Calculated properties

Q: What does LDA give for a two-dimensional crystal of r-BN (R3m, no. 160) (2-layer slab) (remark: doubtful)?
A: The E$_{vac}$ − E$_{VBM}$ is 6.11 eV.

Q: What does PBE+D3(BJ) give for a two-dimensional crystal of Bi$_{2}$SSe$_{2}$ (R$\bar{3}$m, no. 166) (2-layer slab)?
A: The E$_{vac}$ − E$_{VBM}$ is 5.58 eV.

Q: What does PBEsol+D3 give for a two-dimensional crystal of ordered Sb$_{2}$Se$_{1.5}$Te$_{1.5}$ (Pm, no. 6) (2-layer slab) (remark: doubtful)?
A: The E$_{vac}$ − E$_{VBM}$ is 5.07 eV.

Task: estimate the r²SCAN result for the Ge$_{2}$Si (100) surface (C2/m, no. 12) (11.9 Å slab, dangling bonds saturated with H).
Answer: E$_{vac}$ − E$_{VBM}$ 4.49 eV

Task: estimate the GGA-PBE result for the SnS$_{2}$ (110) surface (I$\bar{4}$2d, no. 122) (9.5 Å thin film).
Answer: E$_{vac}$ − E$_{VBM}$ 6.08 eV
In experiments on SnS2 (P-3m1), the ionisation energy is 6.44 eV (single crystal, 300 K, slight surface contamination, possible band bending, XPS).

Task: estimate the LDA result for a two-dimensional crystal of ordered In$_{0.5}$Ga$_{0.5}$Se$_{0.5}$Te$_{0.5}$ (P3m1, no. 156) (2-layer slab) (remark: doubtful).
Answer: E$_{vac}$ − E$_{VBM}$ 5.30 eV

Task: estimate the HSE06@PBE result for a sheet of In2GaS3.
Answer: E$_{vac}$ − E$_{VBM}$ 6.82 eV

Task: estimate the vdW-DF-C09 result for a sheet of MoO3-II (P21/m) (3 layers).
Answer: E$_{vac}$ − E$_{VBM}$ 8.21 eV
When MoO3 (Pnma) is measured, the ionisation energy is 9.5 eV.

Q: What does HSE06@PBE give for the neutral selenium vacancy in a sheet of ordered AlTe$_{0.25}$Se$_{0.25}$S$_{0.5}$ (32-atom host supercell) (remark: doubtful)?
A: The E$_{vac}$ − E$_{VBM}$ is 5.66 eV.

Task: estimate the PBE+D3(BJ) result for a sheet of InSb3Se2Te4 (Pm) (2 layers) (remark: doubtful).
Answer: E$_{vac}$ − E$_{VBM}$ 4.51 eV

Q: What does GGA-PBE give for the ordered AlP$_{0.6}$As$_{0.4}$ (11$\bar{2}$0) surface (R3m, no. 160) (3.9 Å thin film)?
A: The E$_{vac}$ − E$_{VBM}$ is 6.08 eV.

Q: What does revPBE+D3 give for a two-dimensional crystal of ordered Sb$_{2}$S$_{1.5}$Se$_{1.5}$ (Pmc2$_{1}$, no. 26) (2-layer slab) (remark: doubtful)?
A: The E$_{vac}$ − E$_{VBM}$ is 4.81 eV.